Simulation summary

crystal & symmetry & case & functional & smallest direct G0W0 gap (PBE starting point) [eV] & difference between the minimum direct gap and the fundamental gap in G0W0 on top of PBE [eV] \\
\hline
K$_2$Sb$_2$B$_2$O$_7$ & #164 & start: PBE & G₀W₀@PBE & 4.97 & 0.44 \\